Computed values

## free-standing (001) slab of monoclinic (P21/c) Hf₀.₅Zr₀.₅O₂ with 4 cation layers, alternating Hf/Zr layers, coverage of 2 H₂O per 27 Å² surface cell on each side
r2SCAN+rVV10 results
remark: this method missed its lab check
γ_surf (mean of both faces, relative to the crystal and free H2O at 0 K): 0.0 J/m2
E_ads per H₂O on the clean slab (negative if exothermic): -1.610 eV

## slab model of the tetragonal ZrO₂ (112) surface (P42/nmc, free-standing, 8 cation layers), indices for (a, b, c) = (3.6, 3.6, 5.2) Å, substitutional NH on O sites, 1 per 37 Å² on each side
PBEsol on r2SCAN+rVV10 geometries results
remark: not checked against measurements; it may have no barrier to the lower form; only metastable
γ_surf (mean of both faces, relative to the crystal and free NH3 and H2O at 0 K): 2.0 J/m2
energy with respect to the bulk monoclinic (P21/c) phase and isolated NH₃ and H₂O molecules at 0 K: 655.6 meV per cation
formation energy per NH replacing one O of the pristine slab, using NH₃ and producing H₂O (negative if favorable): 0.945 eV